Compound & Functional & Remark & Result \\
\hline
bilayer NbOI2 & r2SCAN+rVV10 & - & work of separation 0.249 J/m²; shear stiffness 17.4 GPa/nm; gap between the layers' outermost nuclei 2.84 Å \\
α-Cr$_{2}$O$_{3}$ (01$\bar{1}$2) grown on wurtzite-derived Zn$_{2}$PN$_{3}$ (100) & r2SCAN+rVV10 & - & work of separation 2.75 J/m²; shortest distance across 1.96 Å; interface dipole 0.558 eV \\
P63/mmc BN(0001) on R-3 ZnTiO3(0001), fit 3 & r2SCAN+rVV10 & - & work of separation 0.533 J/m²; shortest distance across 2.21 Å; interface dipole -0.791 eV \\
Fm-3m Au(111) on Pnma SnS(100) & r2SCAN+rVV10 & this method failed a lab check: work of separation & work of separation 0.940 J/m² \\
cubic CdF$_{2}$ (111) grown on rock-salt LiF (100) & r2SCAN+rVV10 & - & work of separation 0.430 J/m²; shortest distance across 1.93 Å; interface dipole 0.388 eV \\
cubic ZnSe (110) grown on rutile CoF$_{2}$ (100) & r2SCAN+rVV10 & - & work of separation 0.554 J/m²; shortest distance across 1.96 Å; interface dipole -0.259 eV \\
P63/mmc Ru(0001) on Pm-3m PrB6(111) & r2SCAN+rVV10 & - & work of separation 3.30 J/m²; shortest distance across 2.05 Å; contact potential 0.904 eV \\
tetragonal ZrAl$_{3}$ (001) grown on cubic SrTiO$_{3}$ (100) & r2SCAN+rVV10 & this method failed a lab check: work of separation & work of separation 2.44 J/m² \\
cubic SrTiO$_{3}$ (100) grown on mullite-type Bi$_{2}$Al$_{4}$O$_{9}$ (010), coincidence cell 4 & r2SCAN+rVV10 & - & work of separation 0.719 J/m²; shortest distance across 1.84 Å; interface dipole 0.578 eV \\
cubic CeO$_{2}$ (110) grown on orthorhombic La$_{2}$TiO$_{5}$ (001) & r2SCAN+rVV10 & - & work of separation 2.37 J/m²; shortest distance across 1.94 Å; interface dipole 0.306 eV \\
cubic LiBr (100) grown on trigonal AgScSe$_{2}$ (10$\bar{1}$2) & r2SCAN+rVV10 & - & work of separation 0.480 J/m²; shortest distance across 2.65 Å; interface dipole -0.223 eV \\
SrO-terminated SrTiO$_{3}$ (001) (cubic perovskite structure) with a Rh (001) overlayer & r2SCAN+rVV10 & this method failed a lab check: a work of adhesion's change between two substrates & work of separation 1.22 J/m²; work of adhesion (at most twice the metal's surface energy) 1.22 J/m²; contact angle 127 degrees \\